We ran optB88-vdW on a neutral Ge vacancy in a sheet of GeSb2Se4 (28-atom cell, from the pure elements) (remark: doubtful: it includes the strain energy of another functional's geometry) and found that its formation energy is 1.74 eV. When Yᵢ× in NaYAsBr in P4/mmm (32-atom supercell, elemental reference states) is calculated with MACE-MPA-0 (machine-learned potential), the formation energy is 1.74 eV. We ran DFT (PBEsol) on V_S× (site 3 of 4) in Cd₂ZnS₂Se in P3m1 (36-atom supercell, elemental reference states) and found that its formation energy is 2.86 eV. When Oᵢ× in ordered Mg₀.₈₇₅Zn₀.₁₂₅O in C2/m (32-atom supercell, elemental reference states) is calculated with MACE-MPA-0 (machine-learned potential), the formation energy is 2.22 eV. We ran DFT (PBEsol) on V_Sb× (site 3 of 3) in a sheet of BiSb₃Se₄Te₂ (20-atom supercell, elemental reference states) and found that its formation energy is 2.37 eV. When a neutral O interstitial in Sn3GeSi2 in P3m1 (24-atom cell, from the pure elements) is calculated with DFT (PBE), the formation energy is -2.01 eV. We ran SevenNet-0 (machine-learned potential) on V_Ag× (10-fold site) in monoclinic Ag₂Te (24-atom cell, Te-rich growth conditions) and found that its formation energy is 0.04 eV. We ran r2SCAN+rVV10 on V_La× in MgLa₂Ni₂ in P4/mbm (30-atom supercell, elemental reference states) (remark: doubtful: it includes the strain energy of another functional's geometry) and found that its formation energy is 3.23 eV. We ran r2SCAN meta-GGA on V_O× in 2H-GaCuO₂ in P6₃/mmc (32-atom supercell, elemental reference states) and found that its formation energy is 5.06 eV. When Al_Ga× in Ga₂BAl₃N₆ in P31m (36-atom supercell, elemental reference states) is calculated with rSCAN (remark: doubtful: it includes the strain energy of another functional's geometry), the formation energy is -1.89 eV. When V_Sb× (next to 6 Te) in GeSb₂S₂Te₂ in R3m (28-atom supercell, elemental reference states) is calculated with DFT-LDA (remark: doubtful: it includes the strain energy of another functional's geometry), the formation energy is 1.65 eV. When V_Ga× (site 2 of 5) in Ga₅AlN₄P₂ in P3m1 (36-atom supercell, elemental reference states) is calculated with DFT (PBE), the formation energy is 3.82 eV.